Computed values

At the TASK on r2SCAN geometries level, crystalline silicon (Fd-3m) doped to 1.5×10²¹ cm⁻³ with substitutional vanadium (3.12 atomic percent) (periodic array of neutral dopants, at the undoped r2SCAN lattice, no spin-orbit coupling) (remark: not checked against measurements; its carriers are neither clearly free nor bound; the valence band edge is ill-defined) shows a mean energy of the majority-spin V d level in the conduction band (above the valence band edge) of 1.35 eV, a bottom of the majority-spin V d level in the conduction band (above the valence band edge) of 1.06 eV, a top of the majority-spin V d level in the conduction band (above the valence band edge) of 2.08 eV, a filling of the majority-spin V d level in the conduction band of 0.0 % and a share on V of the majority-spin V d level in the conduction band of 58 %.